Computed values

[DFT-HSE06] interstitial H near the interface of amorphous Al2O3 on β-Ga2O3(-201), 4.7 Å into the amorphous Al2O3 from interface 1, bonded to 1 O at charge +1, bonded to 2 Al at charge -1 (remark: one site in one model; one charge is only metastable; the glass itself may hold the carrier; its depth differs with its charge; this method missed its lab check): E(+1/-1) − EV(β-Ga2O3) = 5.09 eV, transition level below conduction band of β-Ga2O3 (+1/-1) = -0.90 eV, (+1/-1) charge transition level above the VBM of amorphous Al2O3 = 4.41 eV, energy from the +1/-1 transition level up to the amorphous Al2O3 CBM = 1.03 eV